Simulation summary

K2SiS4 in C2/m by r2SCAN+rVV10 => E(VB) − E(VB−1) 0.02 eV